ZnSb (P21/c); r2SCAN+rVV10; energy separation between the two highest valence bands 0.02 eV
rhombohedral Ra4SrH10 (R-3m, No. 166); DFT-r2SCAN; energy separation between the two highest valence bands 0.64 eV
trigonal AcH2Br (P-3m1, No. 164); r2SCAN+rVV10; energy separation between the two highest valence bands 0.85 eV
orthorhombic BaSr2CdO4 (Cmcm, No. 63); DFT-r2SCAN; energy separation between the two highest valence bands 0.00 eV